r2SCAN (VASP) run on GaSb (space group #216), selenium on an antimony site at an antiphase domain boundary lying on (110), defect charge of +1 finished: Bader charge of Se (on the site nearest the fault plane) = -0.7 e, shortest Se-Ga distance (on the site nearest the fault plane) = 2.646 Å, displacement of Se off its site (on the site nearest the fault plane) = 0.05 Å, Bader charge of Se (far from the fault) = -0.7 e, shortest Se-Ga distance (far from the fault) = 2.628 Å, displacement of Se off its site (far from the fault) = 0.00 Å
r2SCAN meta-GGA run on AlN (space group #186), selenium on a nitrogen site at an I1-type (0001) stacking fault, defect charge of +1 finished: Bader charge of Se (on the site nearest the fault plane) = -1.68 e, distance from Se to its nearest atom (on the site nearest the fault plane) = 2.279 Å, Bader charge of Se (far from the fault) = -1.69 e, distance from Se to its nearest atom (far from the fault) = 2.276 Å
r2SCAN meta-GGA run on GaN (space group #216), selenium replacing nitrogen at the intrinsic stacking fault on the (111) plane, defect charge of +1 finished: Bader charge of Se (on the site nearest the fault plane) = -0.93 e, distance from Se to its nearest atom (on the site nearest the fault plane) = 2.318 Å, Bader charge of Se (far from the fault) = -0.91 e, distance from Se to its nearest atom (far from the fault) = 2.313 Å
r2SCAN meta-GGA run on 2H-WSe₂ (space group #194), O–O complex (OSe–OSe), 2H polytype, at the measured lattice, charge 0, atom: Se with 3 W at 2.52 to 2.55 Å and 1 O at 3.23 Å, 3.2 Å from the defect finished: Bader charge of Se (ground state) = -0.55 e, change in the Bader charge of Se (from the perfect crystal) = 0.00 e
r2SCAN on r2SCAN+rVV10 geometries run on bare CoSi2(111), ending in a Si-Co-Si trilayer, Se atom (in HSe; bonded to H, and to Si and Co of the surface) of reacted H2Se (split into HSe (on Co and Si) and H (on Co)), coverage 0.91 per nm² (remark: other products may be lower) finished: Bader charge of Se (ground state) = -0.30 e, Bader charge of Se (with the core hole, counting its charge) = -0.22 e, adsorbate's gain of Bader electrons with the core hole (which overstates the charge transfer) = 0.68